According to r²SCAN, ordered SnS1.5Se0.5 [Ima2, #46] ((001)-plane biaxial strain: -2%) has a longest S–neighbour distance in the first coordination sphere of 2.595 Å and a lattice strain perpendicular to the (001) planes of 1.093 %.
At the r²SCAN level, PdNi2S4 [Cmmm, #65] (at p = 12 GPa) shows a longest S–neighbour distance in the first coordination sphere of 2.351 Å and a change in cell volume of -10.08 %.
At the r²SCAN level, In4ScLuS8 [C2/m, #12] ((010)-plane biaxial strain: -1%) shows a longest S–neighbour distance in the first coordination sphere of 2.677 Å and a lattice strain perpendicular to the (010) planes of 1.166 %.
At the r2SCAN+D3(BJ) level, ZrHfS3Te [Cm, #8] ((100)-plane biaxial strain: +0.75%) shows a longest S–neighbour distance in the first coordination sphere of 2.588 Å and a lattice strain perpendicular to the (100) planes of -0.350 %.
At the r2SCAN+D3(BJ) level, Mo2S2SeTe [Cm, #8] ((100)-plane biaxial strain: -2%) shows a longest S–neighbour distance in the first coordination sphere of 2.404 Å and a lattice strain perpendicular to the (100) planes of 1.206 %.
At the r²SCAN level, Pb2Na2S3 [C2/m, #12] (ε_[001] = +0.75%, uniaxial) shows a longest S–neighbour distance in the first coordination sphere of 3.054 Å and an average Poisson strain of -0.177 %.
At the r²SCAN level, SnCdAg2S4 [Pm, #6] (ε_[100] = +3%, uniaxial) shows a longest S–neighbour distance in the first coordination sphere of 2.744 Å and an average Poisson strain of -1.113 %.
According to GGA-PBEsol, ordered SnS0.4Te0.6 [Cm, #8] ((001)-plane biaxial strain: +1%) has a longest S–neighbour distance in the first coordination sphere of 3.038 Å and a lattice strain perpendicular to the (001) planes of -0.941 %.
At the HSE level, In2Ag2SeS3 [C2, #5] ((001)-plane biaxial strain: +1%) shows a longest S–neighbour distance in the first coordination sphere of 2.597 Å and a lattice strain perpendicular to the (001) planes of -1.208 %.
At the r²SCAN level, LiScBaSSe2 [Cmcm, #63] ((100)-plane biaxial strain: +1%) shows a longest S–neighbour distance in the first coordination sphere of 2.661 Å and a lattice strain perpendicular to the (100) planes of -0.583 %.
At the r²SCAN level, Mg3SSe2 [Immm, #71] (at p = 5 GPa) shows a longest S–neighbour distance in the first coordination sphere of 2.635 Å and a change in cell volume of -6.014 %.
At the r2SCAN+D3(BJ) level, TiTeSe2S2 [P-1] (+1.2% biaxial strain in the (100) plane) shows a longest S–neighbour distance in the first coordination sphere of 2.642 Å and a lattice strain perpendicular to the (100) planes of -0.454 %.
According to HSE, GaInS2Se [Cm, #8] ((001)-plane biaxial strain: +2.25%) has a longest S–neighbour distance in the first coordination sphere of 2.524 Å and a lattice strain perpendicular to the (001) planes of -1.679 %.
At the HSE level, chalcostibite copper antimony disulphide (ε_[100] = +3.6%, uniaxial) shows a longest S–neighbour distance in the first coordination sphere of 2.434 Å and an average Poisson strain of -0.618 %.
At the HSE level, Mg2SrCs2S4 [C2/m, #12] ((001)-plane biaxial strain: -0.8%) shows a longest S–neighbour distance in the first coordination sphere of 2.506 Å and a lattice strain perpendicular to the (001) planes of 0.427 %.
According to HSE, Pb5MgSSe5 [P2/m, #10] ((001)-plane biaxial strain: +3%) has a longest S–neighbour distance in the first coordination sphere of 3.062 Å and a lattice strain perpendicular to the (001) planes of -2.839 %.